Simulation summary

Within GGA-PBEsol, HfZrMn4 (F-43m) (spins tetrahedral) is found to have a lattice constant a of 6.887 angstrom, a density of 9.954 g/cc and a mean NN distance of 2.573 angstrom.

Within GGA-PBEsol, PtCo₃Al₄ (P4/mmm, No. 123) (uniaxial strain ε = -0.75% along [110]) is found to have a V/N of 12.0 Å3/atom.